Calculated properties

crystal, space group, case, theory, remark, result
dissociation of adsorbed O3 into adsorbed O2 and O on Ni(111), -, -, harmonic transition-state theory on rev-vdW-DF2, "this method missed its lab check on barriers; a stray imaginary mode, so a lower structure may lie near; it probably has a faster way to split; no saddle, as the path falls straight to the products", log10(k_f/s⁻¹) at 200 °C 7.3; log10(k_f/s⁻¹) at 300 °C 8.2; log10(k_f/s⁻¹) at 400 °C 8.8
ZrCl4/GaAs(110) adsorption system with a bare substrate, -, "not dissociated, surface concentration 0.74E14 cm-2", r2SCAN+rVV10, -, "total Bader charge summed over the adsorbate atoms, net of nuclear charge -0.13 e; vacuum level shift upon adsorption 0.47 eV"
alpha-quartz silica, "P3_221, trigonal", interstitial Au atom, hybrid DFT (HSE06), -, d_NN(Au–O) at q = +2 2.03 Å; d_NN(Au–O) at q = +1 2.07 Å; d_NN(Au–Si) at q = -1 2.31 Å
In2O3 (Ia-3) with Zr on 6.25% of the In sites (1.9×10²¹ cm⁻³), -, "periodic array of neutral dopants, site beside 6 O, at the undoped r2SCAN lattice, site symmetry 2, no spin-orbit coupling", DFT (r2SCAN), "the same calculation in HSE06 missed its lab check; another form is close in energy, and other methods may prefer it", Fermi level position above the VBM 3.430 eV; energy upshift ΔE of the fundamental absorption edge 1.807 eV; conduction-electron optical mass m_opt 0.485 m_0; unscreened free-carrier plasma energy 2.33 eV
gas-phase dissociation AlH(SiMe3) → AlH + SiMe3, -, -, ωB97M-V//ωB97X-D3(BJ), not checked against measurements, D_0 1.38 eV
intermediate in the aqueous cleavage of the Si-O bond of Si(OH)2-O in the ring Si(OH)2O(Si(OH)2O)2 (a cluster model of strained SiO2) by OH⁻, -, "3 further explicit waters, etchant at 1 mol/L, associative path; at this point: adduct", B3LYP-D4/C-PCM, -, distance between the central Si and the leaving O 1.779 Å
gold, -, "complex formed by a monovacancy and Pt at a substitutional site, at the lowest point of the migration energy curve", DFT (PBEsol), a rival form or path lies close; this method missed its lab check, relaxation volume ΔV_rel -8.9 Å^3
amorphous Ga2O3, -, "Ga atom (neighbours O at 1.89, 1.92, 1.98, 2.00 and 2.01 Å; nearest metal Ga at 2.93 Å; 3.21 Å from the defect) at interstitial H (charge +1; as a hydroxyl; nearest metals Ga at 2.4 Å, Ga at 2.5 Å, Ga at 2.6 Å, Ga at 2.7 Å and Ga at 3.2 Å)", DFT (r2SCAN), "such values missed their lab check; a learned potential made the glass; the sign means little, as η is near 1", ⁷¹Ga QCC (C_Q) 9.8 MHz; asymmetry η_Q of the quadrupole coupling tensor 0.91
HfO2, Pca21, "Mn migration by the interstitial mechanism, path: the lowest for long-range travel along one line, charge 0", DFT (r2SCAN), a change of spin could lower the barrier; a rival form or path lies close; the supercell may bias an open shell's anisotropy; it may have changed its form; not checked against measurements, diffusion barrier at -2% equibiaxial strain in the (001) plane 2.450 eV
"Ba,Ta-codoped polar orthorhombic ZrO2 (Pca2₁) with 3.12% Ba and 6.25% Ta on the cation sites", -, "stress-free, one Zr29Ta2BaO64 SQS, monodomain, 1 = long axis, 3 = polarization direction with fluorite as the nonpolar reference", DFT (r2SCAN), not checked against measurements, elastic modulus C11 314 GPa; elastic modulus C22 363 GPa; elastic modulus C33 347 GPa; elastic modulus C23 121 GPa; elastic modulus C13 90 GPa; elastic modulus C12 123 GPa
TiP-type HfAs, "P6_3/mmc, hexagonal", after r2SCAN structural relaxation, LAK, -, G/A (ballistic) across (0001) 0.210 ×10¹⁵ S/m²; G/A (ballistic) across (10-10) 0.296 ×10¹⁵ S/m²; G/A (ballistic) across (11-20) 0.302 ×10¹⁵ S/m²; G/A (ballistic) across (10-11) 0.291 ×10¹⁵ S/m²
O vacancy with added H near the amorphous HfO2/amorphous In3GaZn2O8 interface, -, "depth in a-In3GaZn2O8 = 1.2 Å, relative to interface 1", DFT (r2SCAN), one site in one model; the defect moves or rebonds away from this site; a lower structure may be missing; the passivant doesn't stay bonded at the defect; a nearby site is lower; a lower state of another sort isn't counted; includes a wider rearrangement of the stack; its depth differs with its charge; not checked against measurements, "E_bind of H (isolated-atom reference, positive = stable against loss of the atom), E_F at the amorphous In3GaZn2O8 VBM 2.40 eV"
CoF + F⁻ channel of DEA to gaseous CoF2, -, -, r2SCAN-D4//ωB97X-D3(BJ), not checked against measurements; a ground state's spin is unsure, thermochemical reaction threshold ΔE(0 K) 2.03 eV
reaction Si(GeH3)F3(g) + e⁻ → SiF3⁻(g) + GeH3(g), -, -, CCSD(T)//ωB97X-D3(BJ), not checked against measurements, thermochemical reaction threshold ΔE(0 K) 1.04 eV
dissociation of adsorbed CH3N(CH)CH3 into adsorbed CH3N(CH)CH2 and H on Ir(111), -, -, optB88-vdW//rev-vdW-DF2, the same calculation in rev-vdW-DF2 missed its lab check, barrier height from the adsorbed reactant to the transition state 0.96 eV
amorphous indium-zinc oxide (1:2 In:Zn), -, H on metal at interstitial H (charge -1), LAK on r2SCAN geometries, "such values missed their lab check, which had only other elements; a learned potential made the glass; some sites may ionize in a larger cell; some sites aren't minima in HSE06; some sites include a lasting rearrangement of the glass; most sites probably have a lower form", mean magnitude of the ²H quadrupolar coupling constant C_Q over 8 sites 0.058 MHz; smallest ²H NMR quadrupolar coupling magnitude C_Q in a set of 8 sites 0.032 MHz; largest absolute ²H quadrupole coupling constant C_Q among 8 sites 0.082 MHz; 1σ spread in the magnitude of C_Q(²H) across 8 sites 0.015 MHz
half-Heusler MgPtSb, -, -, PBEsol + Boltzmann transport, the same calculation in r2SCAN missed its lab check, phonon contribution to the electrical resistivity at 295 K 11.8 μΩ-cm; phonon contribution to the electrical resistivity at 373 K 15.1 μΩ-cm; phonon contribution to the electrical resistivity at 673 K 27.5 μΩ-cm
"third transition state in the aqueous cleavage of the Si-O bond of SiF-O at a corner of the cage Si4O6, whose other corners bear H (a cluster model of SiO2) by H3PO4", -, "3 further explicit waters, etchant at 1 mol/L, associative path; at this point: H transfer", ωB97M-V/SMD//B3LYP-D4, -, bond order (Wiberg) of the Si–O linkage to the departing fragment 0.43; IAO net charge q(Si) of the central atom 1.86 e; leaving-oxygen IAO charge -0.88 e
aqueous [MoO2(C2O4)(H2O)2], -, "distorted octahedral, singlet, ligand bound by 2 carboxyl O; ligand, in any protonation state: oxalate", B3LYP-D4/C-PCM with no outer waters, -, shortest distance from Mo to a coordinated carboxyl O atom 1.998 Å; maximum bond length d(Mo–O) to the ligand's carboxyl oxygen 2.127 Å; shortest bond length from Mo to oxo 1.687 Å; longest bond length from Mo to oxo 1.698 Å; shortest Mo–OH2 bond length 2.129 Å; longest Mo–OH2 bond length 2.296 Å
amorphous indium-zinc oxide (1:1 In:Zn), -, "O atom (neighbours Zn at 1.95 Å (which has 3 O), In at 2.06 Å (4 O), In at 2.12 Å (5 O); 2.58 Å from the defect) at interstitial H (charge -1; as H on metal; nearest metals Zn at 1.6 Å, In at 2.1 Å, In at 2.3 Å, Zn at 2.6 Å and Zn at 3.1 Å)", HSE06 on r2SCAN geometries, such values missed their lab check; a learned potential made the glass; usually not the lowest form at this charge; includes a lasting rearrangement of the glass, ¹⁷O quadrupolar coupling constant C_Q 4.61 MHz; asymmetry η_Q of the quadrupole coupling tensor 0.14
polar Pca2₁ phase of HfO2 with 3.12 cat.% Mg and compensating vacancies on 1.56% of O sites, -, "epitaxially strained to the (001) plane of the polar phase at -2% biaxial strain, in its own lowest-energy orientation, single Hf31MgO63 SQS", r2SCAN+rVV10, not checked against measurements, shortest axis of the pseudocubic unit cell 4.915 Å; intermediate pseudo-cubic cell parameter 5.118 Å; longest pseudocubic lattice constant 5.245 Å
"Sc,Ta-codoped polar orthorhombic HfO2 (Pca2₁) with 3.12% Sc and 3.12% Ta on the cation sites", -, "fully relaxed, single Hf30ScTaO64 SQS", r2SCAN+rVV10, -, mean q_B(Sc) 2.14 e; mean q_B(Hf) 2.73 e; mean q_B(Ta) 3.04 e; mean q_B(O) -1.36 e
"amorphous Si3N4, surface groups: 4.3 NH2/nm² + 4.3 NH/nm²", -, "reaction N-H* + MoCl5 → N-MoCl4* + HCl at a full inhibitor layer of methanesulfonic acid (bound by MeSO3H + NH2* → CH3SO3* + NH3; 3.4 per nm²), less one molecule per cell,, 1.16 nm² supercell, gas pressure 10 Pa", transition-state theory on optB88-vdW//r2SCAN+rVV10, not checked against measurements; its edge-sharing tetrahedra may be unusually reactive; one patch of a glass that a learned potential made; the slab has a lower form; with estimated vibrations, "base-10 logarithm of the per-site net rate in s⁻¹ at 250 °C, assuming no competing reactions -0.3; base-10 logarithm of the per-site net rate in s⁻¹ at 400 °C, assuming no competing reactions 0.1; base-10 logarithm of the per-site net rate in s⁻¹ at 550 °C, assuming no competing reactions 0.3"
bare W(110), -, "reaction Hf(OtBu)4 → Hf(OtBu)3* + OtBu* (Hf(OtBu)4 = tetrakis(tert-butoxo)hafnium) at a full inhibitor layer of ethanol (bound by EtOH → C2H5O* + ½ H2; 6.7 per nm²), 1.48 nm² cell", optB88-vdW//r2SCAN+rVV10, "not checked against measurements; from a constrained structure, not a true saddle", "energy of the transition state with respect to the separated reactants 6.16 eV; activation barrier from the adsorbed state 7.27 eV; change in transition-state energy due to the inhibitor (inhibited − uninhibited, most favorable site on each) 8.59 eV"